Simulation summary

first transition state in the aqueous cleavage of the Ti-O bond of TiF3-OSi(OH)3 (a cluster model of a silicate of Ti) by F⁻, 3 further explicit waters, etchant at 1 mol/L, a path on which the metal first binds the new group; at this point: Ti-F forms and 2 H transfers
functional: ωB97M-V/SMD//B3LYP-D4
Ti-O Wiberg bond order (bond to the leaving group): 0.56
intrinsic atomic orbital charge on the central Ti: 1.59 e
intrinsic atomic orbital charge on the leaving O: -0.99 e
Ti-F Wiberg bond order (forming bond): 0.22

fourth transition state in the aqueous cleavage of the Ti-O bond of TiF3-OSi(OH)3 (a cluster model of a silicate of Ti) by HF2⁻, 3 further explicit waters, etchant at 1 mol/L, a path on which the metal first binds the new group; at this point: Ti-O breaks
functional: ωB97M-V/SMD//B3LYP-D4
Ti-O Wiberg bond order (bond to the leaving group): 0.04
intrinsic atomic orbital charge on the central Ti: 1.70 e
intrinsic atomic orbital charge on the leaving O: -0.90 e

intermediate 2 of the aqueous Ti(OH)3-OTi(OH)3 + H2SO4 reaction (Ti-O bond breaking, cluster model of TiO2), 3 further explicit waters, etchant at 1 mol/L, its parts already together, a path on which the metal first binds the new group; at this point: with the bond whole and a new group other than water on the metal
functional: ωB97M-V/SMD//B3LYP-D4
Ti-O Wiberg bond order (bond to the leaving group): 0.56
intrinsic atomic orbital charge on the central Ti: 1.43 e
intrinsic atomic orbital charge on the leaving O: -0.80 e